## Sc₂Ti₅B₈C₃ (space group P3m1, no. 156)
DFT-r2SCAN results
net spin moment: 0.00 μ_B/atom

## film of cubic SrS(100) on orthorhombic SrCaSn(001)
r2SCAN+rVV10 with HSE06 band edges results
valence band offset ΔEv (positive if lower in the substrate): -3.12 eV
conduction band offset ΔEc (positive if lower in the substrate): -0.320 eV

## Fm-3m Ni(100) on Pm-3m TbMg(100), fit 2
r2SCAN+rVV10 results
work of interfacial separation: 3.71 J/m^2
minimum distance across the interface d_min: 2.46 Å
contact potential difference Φ(film) − Φ(substrate): 2.08 eV

## Cu(110)–1L-MoTe₂ interface
r2SCAN+rVV10 results
unrelaxed interfacial cleavage energy: 1.03 J/m^2
interface distance d: 2.42 Å
contact work function: 4.47 eV
vacuum-level shift ΔE_vac upon sheet adsorption: -0.302 eV

## film of Ca on AlP(110)
DFT-r2SCAN results
interfacial energy: -1.96 J/m^2

## YOs4Ge2 (space group P42/mnm)
DFT-PBEsol results
density: 14.72 g/cm3
E_hull (compound itself excluded from the hull): 90 meV/atom
DOS(EF): 0.61 per eV per atom

## Pbcn Mo2C(010) on P63mc AlN(10-10)
r2SCAN+rVV10 results
minimum distance across the interface d_min: 1.96 Å
interface dipole potential step ΔV: 0.770 eV

## In₀.₁₈₇₅Ga₀.₈₁₂₅As₀.₀₆₂₅Sb₀.₉₃₇₅/In₀.₂₅Al₀.₅₆₂₅Ga₀.₁₈₇₅As₀.₂₅Sb₀.₇₅ heterojunction, strained to GaSb (001)
HSE06 + spin-orbit coupling results
valence band offset ΔEv (positive if lower in the second layer): 0.379 eV
calculated energy gap of the first layer: 0.380 eV
calculated energy gap of the second layer: 1.08 eV

## Ti₄Mn₂O (space group Fd3̄m, no. 227)
DFT-r2SCAN results
−ΔE for reaction with Mg(s): 0.25 eV per Mg atom
first-step magnesium uptake by weight of starting material: 2.6 %

## cubic SrS(100)/rhombohedral CuGaO₂(011̄2) interface
r2SCAN+rVV10 results
work of interfacial separation: 0.665 J/m^2
minimum distance across the interface d_min: 2.53 Å
interface dipole potential step ΔV: -0.972 eV

## Ta(110) on AlF3(11−20) (rhombohedral trifluoride structure)
r2SCAN+rVV10 results
interface spacing: 2.17 Å

## tetragonal MoO₂(101)/trigonal CaI₂(0001) interface
r2SCAN+rVV10 results
minimum distance across the interface d_min: 3.07 Å
interface dipole potential step ΔV: 0.597 eV

## F-43m TiCoSb(110) on Fm-3m Cs2PtCl6(110)
r2SCAN+rVV10 with HSE06 band edges results
valence band offset ΔEv (positive if lower in the substrate): 2.07 eV
conduction band offset ΔEc (positive if lower in the substrate): 0.316 eV

## cubic NaF(100)/γ-AgI(100) interface
r2SCAN+rVV10 results
work of interfacial separation: 0.202 J/m^2
minimum distance across the interface d_min: 2.61 Å
interface dipole potential step ΔV: -0.885 eV

## InAs/Al0.6875Ga0.3125As0.125Sb0.875 on InP(001)
HSE06 + spin-orbit coupling results
conduction band offset ΔEc (positive if lower in the first layer): 1.11 eV
valence band offset ΔEv (positive if lower in the second layer): -0.360 eV
calculated energy gap of the first layer: 0.319 eV
calculated energy gap of the second layer: 1.07 eV

## rutile IrO₂(100)/tetragonal ZnF₂(100) interface, coincidence cell 4
r2SCAN+rVV10 results
remark: this method failed a lab check: work of separation
work of interfacial separation: 2.76 J/m^2

## TiWC₂ (space group P6₃/mmc, no. 194)
DFT-r2SCAN results
ΔEf: -0.60 eV per atom

## MoSe₂/MoSi₂N₄ heterobilayer
HSE06 with r2SCAN's spin-orbit shift results
calculated energy gap of the bottom layer: 2.40 eV
calculated energy gap of the top layer: 1.79 eV

## cubic RbI(100)/β-Ba₂TiO₄(101̄) interface
r2SCAN+rVV10 results
work of interfacial separation: 0.388 J/m^2
minimum distance across the interface d_min: 2.68 Å
interface dipole potential step ΔV: 0.0643 eV

## monoclinic Nb₆C₅(021)/hexagonal BN(0001) interface
r2SCAN+rVV10 results
remark: this method failed a lab check: work of separation
work of interfacial separation: 0.613 J/m^2

## Hf(0001) on K-ended KMgF3(001) (cubic perovskite structure)
r2SCAN+rVV10 results
interface spacing: 2.66 Å

## trigonal Co₂AlSi₂(112̄0)/monoclinic ZrO₂(111̄) interface
r2SCAN+rVV10 results
minimum distance across the interface d_min: 1.77 Å
interface dipole potential step ΔV: 1.06 eV

## Ta(110)/baddeleyite-type HfO₂(1̄11)
r2SCAN+rVV10 with HSE06 band edges results
n-type Schottky barrier height: 1.75 eV

## cubic SrMnO₃(111)/orthorhombic Si₂N₂O(110) interface
r2SCAN+rVV10 results
work of interfacial separation: 2.23 J/m^2
minimum distance across the interface d_min: 1.62 Å
interface dipole potential step ΔV: -2.18 eV